DFT results

Within r²SCAN, LaNiIrH2 [P-6m2] is found to have a ρ$_{calc}$ of 10.37 g/cm3, a formation energy ΔE$_{cp}$ relative to the most competing phases of 184 meV/atom, a cohesive energy E$_{c}$ of 4.48 eV/atom and an electronic DOS g(E$_{F}$) of 0.27 per eV per atom. When Be2Zr (P6/mmm) is measured, the density is 4.429 g/cm³ (X-ray density). Be$_{2}$Zr [#191] was studied in r²SCAN, where its ρ$_{calc}$ equals 4.43 g/cm3, its formation energy ΔE$_{cp}$ relative to the most competing phases equals 23 meV/atom, its cohesive energy E$_{c}$ equals 4.62 eV/atom and its electronic DOS g(E$_{F}$) equals 0.56 per eV per atom. BiSSbSe$_{2}$ [#62] was studied in HSE06, where its calculated min. direct gap equals 1.50 eV. Within r2SCAN+rVV10, from the Fermi surface, hexagonal PbPt is found to have a mean intraband plasma frequency of 6.95 eV. Within r²SCAN, PaPtP [P3m1] is found to have a calculated min. direct gap of 0.38 eV. Hf2PdH2 [I4/mmm] (compare: mixture) was studied in PBE against the same mixture, where its PBE energy relative to the mixture of competing phases equals 33 meV/atom. Hf$_{2}$PS [#187] was studied in PBEsol, where its average volume per atom equals 17.3 Å3/atom. In experiments on ZnCl2 (I-42d), the density is 2.91 g/cm³ (α). Within rev-vdW-DF2, alpha-zinc chloride is found to have a ρ$_{calc}$ of 3.07 g/cm3 and a formation energy ΔE$_{cp}$ relative to the most competing phases of -665 meV/atom. Within an independent-particle absorption spectrum (r2SCAN+rVV10, shifted to HSE06's gap), S$_{4}$Si [#141] (gap: HSE06, wavelength: 589, thickness: 500) is found to have a calculated optical absorption edge minus bandgap of 1.64 eV, a polarization-dependent absorption edge shift of 0.24 eV, an absorption coefficient at 589 nm of 0.10 per μm, a photovoltaic efficiency limit for an absorber thickness of 500 nm of 5.3 %, a refractive index at 589 nm of 2.22 and a refractive-index anisotropy at 589 nm of 0.040. Within r²SCAN, Mo3Re [Pm-3n] is found to have an average volume per atom of 15.6 Å3/atom. Within r2SCAN+rVV10, FNSr [#12] is found to have a formation energy per atom of -2.44 eV/atom. Within HSE06, Ba$_{2}$Pb [#136] is found to have a calculated E$_{gap}$ of 0.00 eV.